Computed values

r2SCAN-D4/SMD//B3LYP-D4 gives the NH3-assisted oxidation by H2O2 in water of the Ge-Si bond in a GeH(OH)2-SiH3 cluster representing SiGe (extra explicit H2O: 3, etchant: 1 M and preassociated, oxidation: multistep) (remark: this method missed its lab check; ωB97M-V's barriers for Ge and SiGe are far above those from measured etch rates) a Δ‡G at 25 °C (greatest increase from the reactants or any preceding local minimum) of 39.0 kJ mol⁻¹ and a log₁₀(k_TST/s⁻¹) per bond (25 °C, [preassociated etchant] = 1 M) of 6.0. PW6B95-D3(BJ)//ωB97X-D3(BJ) gives the gas-phase reaction TaH3(CH3O)2 + H2 → TaH4(CH3O) + CH3OH (remark: the same calculation in ωB97M-V missed its lab check on activation energies; the saddle lies below the separated products) a ΔH‡ (298 K, singlet path, vs. separated reactants) of 147.2 kJ mol⁻¹. r2SCAN meta-GGA predicts that an extra Ir atom in amorphous MgAl2O4 (charge +2, mean over cells' lowest sites) (remark: a learned potential made the glass) has a Bader effective charge of Ir, positive for electron loss of 0.74 e and a net magnetic moment (spin) of 1 μ_B. HSEsol gives P_{Si}-Y_{Zr} in zircon-type ZrSiO4 (most stable geometry for each charge state) (remark: the supercell may bias an open shell's anisotropy; not checked against measurements) a gradient of formation energy against tensile biaxial strain, (001) plane, charge +1, p-type limit (E_F at VBM) of -174 meV/%, a lowest slope of formation energy vs. tensile strain among defect orientations, uniaxial stress along [100], charge +1, Fermi level at the valence band maximum of -88 meV/% and a formation energy change per unit tensile strain under [100] uniaxial stress, highest value over orientations, q = +1, E_F at the valence band maximum of -77 meV/%. HSE06 on r2SCAN+rVV10 geometries predicts that FE o-phase ZrO2 (Pca2_1) containing substitutional Al (12.5% of cations, filling adjacent bc cation planes in turn) and compensating O vacancies (3.12% of O sites) (Zr28Al4O62 periodic cell, no epitaxial constraint, relaxed lattice) (remark: not checked against measurements; the polar phase is strongly distorted) has a theoretical energy gap (counting any defect levels) of 5.30 eV. PBEsol ΔSCF on r2SCAN+rVV10 geometries gives a surface Ga atom (bonded to 3 N, and to O of the adsorbate; 0.1 Å below the adsorbate-free surface's top heavy atom) beside intact adsorbed H2O2 on bare (10-10) face of GaN (adsorbate coverage of 1.01 per nm²) (remark: its lab check passed, but had no case like this; its calibration, in a metal, may not carry over; at best metastable, as a reacted form is lower) a Ga 2p3/2 binding energy (referenced to the vacuum level of the adsorbate-free surface, calibrated to one measured line) of 1121.93 eV. HSE06 hybrid DFT predicts that Ga on C's site in Si2CN4 [Aea2] (remark: this charge state isn't settled) has a nearest-neighbour distance d_NN of Ga (neighbour: N), charge +2 of 1.85 angstrom, a displacement of Ga from the lattice site in charge state +2 of 1.86 angstrom, a nearest-neighbour distance d_NN of Ga (neighbour: N), charge +1 of 1.77 angstrom, a displacement of Ga from the lattice site in charge state +1 of 0.99 angstrom, a nearest-neighbour distance d_NN of Ga (neighbour: N), charge 0 of 1.67 angstrom and a displacement of Ga from the lattice site in charge state 0 of 0.19 angstrom. r2SCAN meta-GGA gives a single interstitial Hf atom in a-TaB2 (optimized from starting points in the largest free-volume pockets, avg. over sites) (remark: a learned potential made the glass) a Bader partial charge of hafnium at rest, not at the saddle point of 1.54 e, a volume of the Bader basin of Hf at its resting site of 11.6 Å3, a magnetic moment of Hf at rest of 0 μ_B and a d_min(Hf–X) at rest, X = any neighbouring atom of 2.29 angstrom. RPBE ΔSCF on r2SCAN+rVV10 geometries predicts that an N atom (in C6H18HfN3; bonded to 2 C and Hf, and to Ti of the surface; one of 2 alike) of reacted HfCp(NMe2)3 (split into C6H18HfN3 (on Si and Ti) and C5H5 (on Ti)) on clean (001) face of TiSi2 in the C54 structure (adsorbate coverage of 0.64 per nm²) (remark: its lab check passed, but had no case like this; the thin slab distorts; the surface is metastable, as it has a lower form; other products may be lower) has a N 1s binding energy (referenced to the Fermi level, calibrated to one measured line) of 398.39 eV. r2SCAN meta-GGA predicts that an O atom (bonded to 2 Ga and 1 Zn; 3.40 Å from the defect) at an O vacancy (charge 0; the missing O was bonded to 1 In and 2 Zn; nearest metals Zn at 1.8 Å, In at 1.8 Å, Zn at 1.8 Å, In at 3.4 Å and In at 3.4 Å) in amorphous oxide with a metal composition of In:Ga:Zn = 1:3:2 (remark: such values missed their lab check; a learned potential made the glass) has a ¹⁷O quadrupolar coupling constant C_Q of 4.93 MHz and a η (EFG) of 0.55. G0W0@ωB97X-D3(BJ)//ωB97X-D3(BJ) predicts that gaseous CF2=C=CF2 (name: tetrafluoroallene) (remark: not checked against measurements) has a binding energy of occupied level 6, counted from the highest, with levels of like energy grouped of 20.3 eV, a binding energy of occupied level 7, counted from the highest, with levels of like energy grouped of 20.9 eV, a binding energy of occupied level 8, counted from the highest, with levels of like energy grouped of 21.9 eV, a binding energy of occupied level 9, counted from the highest, with levels of like energy grouped of 24.3 eV, a binding energy of occupied level 10, counted from the highest, with levels of like energy grouped of 26.4 eV and a binding energy of occupied level 11, counted from the highest, with levels of like energy grouped of 38.8 eV. HSE06+rVV10 on r2SCAN+rVV10 geometries gives one Cd atom on free-standing monolayer 1H-MoSe2 with one Se vacancy in the upper face (where it lands from above, in a periodic sheet of 80 atoms) an E_HOMO vs. vacuum level on the side with the atom of -5.38 eV and a lowest unoccupied eigenvalue aligned to the electrostatic vacuum potential on the atom's side of -4.07 eV. TASK on r2SCAN geometries predicts that In2O3 (cubic, Ia-3) with 6.25% Ce occupancy of the In sublattice (1.9×10²¹ cm⁻³) (r2SCAN cell dimensions of the dopant-free crystal, periodic neutral dopants on 6-coordinate sites with O ligands, local point group 2, spin-orbit effects excluded) (remark: not checked against measurements; another form is close in energy, and other methods may prefer it; dopant states pin the Fermi level, so the carrier count is an estimate) has a height of the Fermi level above the conduction band bottom of 0.804 eV. r2SCAN+rVV10 predicts that a free-standing ZrO2 slab (parent phase: polar orthorhombic Pca21, orientation: (001), cation layers: 6) (polar axis c, each 1 by 2 cell of 53 Å² takes up 2 OH⁻ on the positive face and as many H⁺ on the negative, and has 1 O vacancy plus mid-film doping with 2 Ga for Zr) (remark: not checked against measurements; the doped film is only metastable; includes a rearrangement of a face) has a solution energy per Ga, taking up β-Ga2O3 and giving off monoclinic ZrO2 of 0.835 eV per Ga. r2SCAN ΔSCF on r2SCAN+rVV10 geometries predicts that a C atom (in C2H5Al; bonded to 2 H, C and Al) of the adsorbed product of the step O-H* + O-AlEt2* → (O)2AlEt* + C2H6 (earlier: AlEt3 monomer binds at O-H and loses Et as C2H6) on hydroxylated (0001) slab of hexagonal La2O3 (OH coverage: 10.0 nm⁻²) (adsorbate coverage of 0.83 per nm²) (remark: its lab check passed, but had no case like this; one of several forms of this termination; the surface is metastable, as it has a lower form; the product may have lower forms; a little less sure, as it converged slowly) has a C 1s binding energy (referenced to the vacuum level of the adsorbate-free surface, calibrated to one measured line) of 287.27 eV. RPBE ΔSCF on r2SCAN+rVV10 geometries gives a Ga atom (bonded to 3 C, and to 3 W of the surface) of intact adsorbed GaMe3 on clean W(110) (adsorbate coverage of 0.88 per nm²) (remark: its lab check passed, but had no case like this; its calibration, in a metal, may not carry over; at best metastable, as a reacted form is lower) a Ga 2p3/2 binding energy (referenced to the Fermi level, calibrated to one measured line) of 1116.13 eV.